Calculated properties

DFT-PBEsol predicts that a neutral native strontium interstitial (Sr<sub>i</sub>) in Cs<sub>2</sub>SrMnBr<sub>6</sub> (#164) (calculated in a cell of 30 atoms) has a total spin moment per cell of 13 μ_B and a maximum local spin moment of 4.239 μ_B.